Calculated properties

intermetallic HfPd2Au4 in #12 by r2SCAN -> interband ε2 (0.5 eV) 50, interband ε2 (0.75 eV) 34, interband ε2 (1 eV) 34, interband ε2 (1.25 eV) 27, interband ε2 (1.5 eV) 24, interband ε2 (2 eV) 22
intermetallic Zr3Pd3ZnIn2 in #38 by r2SCAN -> mean Bader charge (Zr) 1.60 e, mean Bader charge (Pd) -1.43 e, mean Bader charge (Zn) -0.21 e, mean Bader charge (In) -0.15 e
yttrium scandium hafnium arsenide YSc2HfAs4 in #10 by r2SCAN -> reflectance (450 nm) 41 %, reflectance (550 nm) 40 %, reflectance (633 nm) 37 %, reflectance (650 nm) 36 %
(NH4)2ZnF4 in P21/c by r2SCAN+rVV10 -> mean Bader charge (N) -1.20 e, mean Bader charge (H) 0.51 e, mean Bader charge (Zn) 1.51 e, mean Bader charge (F) -0.80 e
intermetallic Sr4Ca5La in #123 by r2SCAN -> energy of formation 0.04 eV/atom
rubidium potassium hydride Rb5K3H8 in #166 by r2SCAN+rVV10 -> mean electron mass 0.53 m_e
manganese cobalt arsenide MnCoAs2 in #26 by r2SCAN (remark: metallic, and in good metals electrons carry most of the heat) -> bulk over shear modulus 1.33, longitudinal sound speed 4.87 km/s, transverse sound speed 2.99 km/s, mean sound speed 3.30 km/s, Debye temperature 401 K, minimum lattice thermal conductivity 1.0 W/(m K)
NiS2 in Pnnm by HSE06 -> calculated least direct gap 2.06 eV